Simulation summary

According to HSE, substitutional La at the Ta site in an amorphous SiO2 stack between TaN(001) electrodes with 4.0 extra O/nm² (electrode surface layer at interface 1, local coordination 5×N + 1×O, areal concentration 8.0×10¹³ cm⁻²) (remark: one site in one model; includes another atom's leaving its site; a hybrid's energy for a metal is a doubtful reference; not checked against measurements) has a formation energy at the electrode's Fermi level (against double hcp La and bcc Ta) of -2.67 eV.
According to r²SCAN, Ru on Hf's site in a stack of amorphous HfO2 between Ru(0001) electrodes (within the amorphous HfO2 layer, d = 8.5 Å from the electrode's outermost plane, interface 1, 7 O neighbours, 10.5×10¹³ cm^-2) (remark: one site in one model; includes a wider rearrangement of the stack; not checked against measurements) has a formation energy at the electrode's Fermi level (against hcp Ru and hcp Hf) of 7.83 eV.
According to HSE, interstitial F in a heterostructure of monoclinic HfO2(010) between TiN(001) electrodes carrying 7.5 extra O per square nanometre (depth in electrode 2.4 Å (from interface 1), sheet density 9.4×10¹³ cm⁻²) (remark: one site in one model; the defect moves or rebonds away from this site; includes a wider rearrangement of the stack; not checked against measurements) has a formation energy at the electrode's Fermi level (against F2 molecules) of -1.10 eV.
At the HSE level, an extra F atom at an interstitial site in an amorphous ZrO2 stack between TiN(001) electrodes, O-enriched by 5.2 per nm² (separation of 2.4 Å from the electrode's top atomic plane facing interface 1, areal concentration 8.6×10¹³ cm⁻²) (remark: one site in one model; only metastable here; includes a wider rearrangement of the stack; not checked against measurements) shows a formation energy at the electrode's Fermi level (against F2 molecules) of -1.87 eV.
At the LAK level, La replacing Si in a stack of amorphous HfO2 and amorphous SiO2 between TiN(001) electrodes, O excess 1.7 nm⁻² (3.5 Å from the electrode's outer plane at interface 2 (with the amorphous SiO2), in the amorphous SiO2, at a site bonded to 4 O, 8.6×10¹³ per cm²) (remark: one site in one model; the defect moves or rebonds away from this site; includes another atom's leaving its site; not checked against measurements) shows a formation energy at the electrode's Fermi level (against double hcp La and Si) of -1.79 eV.